Computed values

ordered W0.5Mo0.5S2 (No. 187), +1.2% biaxial strain in the (0001) plane by LDA (VWN) (remark: doubtful) => electron effective mass 0.64 m_e
simple cubic tin, at 0.5 GPa by RPBE => bulk modulus 47 GPa [experiment: Sn (β, I41/amd) at ambient pressure: bulk modulus = 55.081 GPa (isothermal)]
TaTi3Si3Ge (No. 6), +3.6% shear strain between [100] and [010] by AM05 => density of states within about 0.2 eV of the Fermi level 0.599 states/eV per atom
PdZnP4 (No. 7), -3% uniaxial strain along [001], other dimensions held by DFT (PBE) => calculated band gap 0.33 eV
Li4SnSiSb4 (Amm2) by DFT (PBE) => volume 24.6 Å³/atom
SrMn2F10 (No. 7) by PBE+U => largest spin moment on one atom 2.920 μB
O'3-sodium nickel oxide (No. 12) by MACE-MPA-0 (machine-learned potential) => lowest optical phonon at the zone centre (negative if imaginary) 162.9 cm⁻¹
stannite Cu2HgGeS4 (I-42m), +0.75% biaxial strain in the (001) plane by DFT (PBEsol) => calculated band gap 0.00 eV [experiment: unstrained Cu2HgGeS4 (high-temperature orthorhombic, Pmn21): band gap = 1.6 eV]
Cd3SSe2 (No. 164) by DFT (PBE) => volume 22.5 Å³/atom
ScPb2BiO6 (No. 123) by MACE-MPA-0 (machine-learned potential) => formation energy -1.71 eV/atom
Hf2Zr3CN4 (R-3m), +1% biaxial strain in the (0001) plane by TPSS => density of states within about 0.2 eV of the Fermi level 0.320 states/eV per atom
ordered Ga0.25Al0.75N (No. 8), -1.5% biaxial strain in the (001) plane by DFT (PBEsol) => longest distance from N to its first shell of neighbours 1.939 Å, strain normal to the (001) plane 1.062 %
germanium selenide, atomically thin sheet, +6% uniaxial strain along a shortest lattice vector by HSE06@PBE (remark: doubtful: the k-points may have missed a band edge, or a crossing of bands) => calculated band gap 0.92 eV
MnBN2 (No. 164), at 8 GPa by rev-vdW-DF2 => volume 8.7 Å³/atom
R-niobium pentoxide (No. 12), -1% uniaxial strain along [100] by PET-OMat-S (machine-learned potential) => energy relative to the unstrained cell 0.724 meV/atom, uniaxial stress, positive in tension -1.603 GPa
MgCr2O4 (Cmc21), +1% uniaxial strain along [001], other dimensions held by DFT (PBE) (remark: doubtful) => hole mass (harmonic mean over directions) 8.695 m_e